Simulation summary

formula & symmetry & case & theory & remark & result \\
\hline
MgSiO3 (amorphous) & - & one H2 molecule & rev-vdW-DF2 on r²SCAN+rVV10 geometries & not checked against measurements; a learned potential made the glass & solution energy at the most stable site (relative to the free gas, negative if bound, median of 5 cells) -0.08 eV \\
an adatom of H on free-standing monolayer 1T-ZrS2 & - & - & r²SCAN+rVV10 & a shallow level, mostly set by the cell's size; depends on the cell's size; such values missed their lab check & transition level ε(+1/0) measured from the VBM 1.31 eV; transition level ε(+1/0) measured down from the CBM 0.23 eV; vacuum-referenced (+1/0) charge transition level -5.49 eV \\
GaP & - & substitutional zirconium impurity at the gallium site, defect charge of +1 & r2SCAN & - & Zr–P distance to the 4 nearest P neighbors 2.51 angstrom; Zr–P stretching force constant for the 4 nearest P neighbors 9.1 eV/Å² \\
Nb6Zn7 & R-3m & r²SCAN geometry & r2SCAN & - & ballistic conductance per unit area across the (0001) plane 0.263 ×10¹⁵ S/m²; ballistic conductance per unit area across the (10-10) plane 0.211 ×10¹⁵ S/m²; ballistic conductance per unit area across the (11-20) plane 0.209 ×10¹⁵ S/m²; ballistic conductance per unit area across the (10-11) plane 0.216 ×10¹⁵ S/m² \\
CHNH2(ads) → CHNH(ads) + H(ads) on hexagonal MoSi2(10-11) (Si termination) & - & - & RPBE//rev-vdW-DF2 & not checked against measurements & energy change of the surface reaction, each species adsorbed on its own -0.42 eV \\
gas-phase oxidative addition Rh(C2H4)Cp + H2 → RhH2(C2H4)Cp & - & - & CCSD(T)//ωB97X-D3(BJ) & the same calculation in ωB97M-V missed its lab check on transition metals' reaction enthalpies & ΔH_r(T = 298 K) -117.7 kJ mol⁻¹ \\
4H-SiC(0001) surface with each topmost Si atom capped by one OH & - & etch step (*C)3Si(OH) + HCl(g) → (*C)2SiCl(OH) + *CH (HCl breaking the Si-C back bond), cell area 0.98 nm² & HSE06-D3(BJ)//r²SCAN+rVV10 & not checked against measurements; on the hexagonally stacked one of this polytype's two terraces & adsorption energy ΔE_ads of the unreacted species (more negative = more strongly bound) -0.33 eV; ΔE (separated reactants → product) 2.75 eV \\
intermediate of the gas-phase reaction Ru(C2H5)Cp(CO)2 + Si(NH2)4 → Ru(NH2)Cp(CO)2 + Si(NH2)3(CH2CH3) & - & singlet, with both the old and the new bonds, off the path; second reactant: a molecular model of an amino group; surface modeled: silicon nitride & PBE0-D3(BJ)//ωB97X-D3(BJ) & not checked against measurements & ΔH(298 K) relative to separated reactants 139.7 kJ mol⁻¹ \\
amorphous In-Zn oxide (In:Zn = 1:2) & - & Zn atom (with a share of the trapped electrons; neighbours O at 1.86, 1.87 and 1.95 Å; nearest metal Zn at 3.09 Å; 2.55 Å from the defect) at an O vacancy (charge 0; the missing O was bonded to 1 In and 3 Zn; nearest metals In at 1.3 Å, Zn at 1.7 Å, Zn at 2.4 Å, Zn at 2.6 Å and Zn at 3.5 Å) & r2SCAN & a learned potential made the glass & s-electron gain inside the atomic sphere vs. the same atom with no defect 0.05 \\
oxidative attack of H2O2 on the Si–Si bond of the SiGe model cluster Si(GeH3)2(OH)-SiH3 in aqueous solution & - & 3 more waters included explicitly, 1 mol dm⁻³ etchant, oxidation proceeds stepwise & PBE0-D3(BJ)/SMD//B3LYP-D4 & this method missed its lab check & ΔG‡ at 25 °C (maximum rise in G from the reactants or any prior minimum) 97.2 kJ mol⁻¹; decadic logarithm of the Eyring–Polanyi rate per bond in s⁻¹ at 25 °C with etchant at 1 mol dm⁻³ -4.2 \\
amorphous In-Zn oxide (In:Zn = 1:5) & - & O atom (bonded to 4 Zn at 1.99 to 2.12 Å), defect-free, quenched sample 1 & HSE06 on r²SCAN geometries & such values missed their lab check; a learned potential made the glass & ¹⁷O quadrupolar coupling constant C_Q -2.38 MHz \\
bixbyite In2O3 & Ia-3 & gold hopping between interstitial positions, path: the lowest for long-range travel, charge +1 & HSE06 & not checked against measurements & activation energy for migration 0.95 eV; migration volume (positive if pressure raises the barrier) 4.2 Å³; minimum ∂E_m/∂ε_biax over orientations, (001) plane, tensile strain positive -106 meV/%; highest slope of migration energy vs. tensile biaxial strain in the (001) plane among hop orientations 11 meV/%; smallest signed change in migration barrier per unit tensile strain over all orientations, uniaxial stress along [110] -82 meV/%; largest (most positive) strain coefficient of the migration energy among orientations, under uniaxial tension along [110] 50 meV/% \\
transition state in the aqueous cleavage of the Si-O bond of Si(OSiH3)(CH3)2-OSiH3 (a cluster model of a low-k organosilicate) by HF with H3O⁺ & - & 3 further explicit waters, etchant at 1 mol/L, its parts already together, direct path with no adduct; at this point: Si-F forms, Si-O breaks and 3 H transfers & B3LYP-D4/C-PCM & - & r(Si–O_leaving) 1.833 angstrom; imaginary frequency (absolute value) 373 cm⁻¹; incipient Si–F bond length 2.004 angstrom; angle of the bond being formed to the leaving-group bond 174 deg \\
gas-phase ion-pair formation e⁻ + Sb(vinyl)Cl2 → SbCl2⁻ + C2H3⁺ + e⁻ & - & - & ωB97M-V//ωB97X-D3(BJ) & not checked against measurements; a ground state's spin is unsure & thermochemical reaction threshold ΔE(0 K) 9.38 eV \\
freestanding (111)-oriented monoclinic Hf0.5Zr0.5O2 (P21/c) thin film with a thickness of 5 cation layers & - & Hf/Zr alternating plane by plane, after adsorption of 3 H2O per side per 49 Å² cell & r²SCAN+rVV10 & not checked against measurements; sensitive to the arrangement of H & effective coordination number (ECN) in cation layer 1, counting from the face with higher E_vac 6.5; effective coordination number (ECN) in cation layer 2, counting from the face with higher E_vac 6.7; effective coordination number (ECN) in cation layer 3, counting from the face with higher E_vac 6.7; effective coordination number (ECN) in cation layer 4, counting from the face with higher E_vac 6.7; effective coordination number (ECN) in cation layer 5, counting from the face with higher E_vac 6.5 \\
Ru at the Σ3 (111)[1-10] symmetric tilt grain boundary in bcc Mo & - & most stable interstitial site, one solute atom per 0.69 nm² & r2SCAN & this method missed its lab check & segregation energy ΔE_seg from a bulk Mo substitutional site (negative if bound) -0.19 eV \\
amorphous multicomponent oxide with In, Ga and Zn cations in a mole ratio of 3:1:1 & - & In atom (neighbours O at 2.07, 2.11, 2.13, 2.16 and 2.22 Å; nearest metal In at 3.25 Å; 3.79 Å from the defect) at an O vacancy (charge +1; the missing O was bonded to 1 In and 3 Zn; nearest metals In at 2.1 Å, Zn at 2.2 Å, Zn at 2.5 Å, Zn at 2.7 Å and Zn at 3.3 Å) & HSE06 on r²SCAN geometries & a learned potential made the glass; it may ionize in a larger cell; this form is never the stable one in HSE06 & s-like net spin within the atom's PAW radius 0.006 electrons; atomic p spin population (PAW sphere) 0.002 electrons; d-projected spin population within the atomic PAW sphere 0.000 electrons \\
two-atom system of uncharged In and I in free space & - & lowest potential curve found, separated-atom asymptote set to zero & scalar-relativistic r²SCAN & not checked against measurements & V(r = 0.8 Å) 741.4 eV; V(r = 0.9 Å) 473.6 eV; V(r = 1 Å) 300.4 eV; V(r = 1.1 Å) 191.9 eV; V(r = 1.2 Å) 124.4 eV; V(r = 1.3 Å) 81.84 eV \\
gaseous Rh(iPr-amd)(CO)2 & - & name: dicarbonyl(N,N'-diisopropylacetamidinato)rhodium & ωB97X-D3(BJ) & - & distance from central Rh to ligand N 2.075 angstrom; distance from central Rh to ligand C 1.865 angstrom; ∠C–Rh–C 91 deg; smallest carbon–rhodium–nitrogen angle 102 deg; maximum C-Rh-N angle 166 deg; ∠N–Rh–N 64 deg \\
surface reaction SiClI2_ads → SiI2_ads + Cl_ads on CoSi2(110), Co/Si termination & - & - & harmonic transition-state theory on RPBE//rev-vdW-DF2 & - & log10(k_f/s⁻¹) at 200 °C 8.6; log10(k_f/s⁻¹) at 300 °C 9.3; log10(k_f/s⁻¹) at 400 °C 9.8 \\
bare Si(100), with buckled dimers (p(2×2)) & - & surface Si atom (bonded to 3 Si, and to C of the adsorbate; 0.2 Å below the adsorbate-free surface's top heavy atom) beside reacted SiMe3(OMe) (split into C3H9OSi (on Si) and CH3 (on Si)), coverage 0.85 per nm² & r²SCAN+rVV10 & other products may be lower & length of the shortest silicon–silicon bond 2.36 angstrom; longest Si–Si bond 2.41 angstrom; Si–C bond length to the adsorbate 1.88 angstrom \\
gas-phase reaction In(NEt2)3 + NH3 → In(NH2)(NEt2)2 + HNEt2 & - & - & transition-state theory on PBE0-D3(BJ) & not checked against measurements; the saddle lies below the separated products; the reactants first form a complex; the barrier from the reactants' complex may be much higher & log10 of the pseudo-first-order rate coefficient (s⁻¹) at 200 °C under 100 Pa of the co-reactant 4.7; log10 of the pseudo-first-order rate coefficient (s⁻¹) at 300 °C under 100 Pa of the co-reactant 4.1; log10 of the pseudo-first-order rate coefficient (s⁻¹) at 400 °C under 100 Pa of the co-reactant 3.8 \\
scission of CH3C(CH)CH3* into CH3C(C)CH3* and H* on γ-TiAl(110) terminated by Al & - & - & rev-vdW-DF2 & - & stretched C-H bond length in the TS geometry (bond breaking) 1.64 angstrom; ν‡ (magnitude of the imaginary frequency, fixed slab) 923 cm⁻¹; q_ads(TS), net Bader charge -2.25 e; ZPVE correction to the forward barrier height -0.15 eV \\
two-atom system of uncharged N and P in free space & - & lowest potential curve found, separated-atom asymptote set to zero & scalar-relativistic Hartree-Fock & not checked against measurements & V(r = 0.8 Å) 71.36 eV; V(r = 0.9 Å) 39.88 eV; V(r = 1 Å) 20.21 eV; V(r = 1.1 Å) 8.766 eV; V(r = 1.2 Å) 2.496 eV; V(r = 1.3 Å) -0.585 eV \\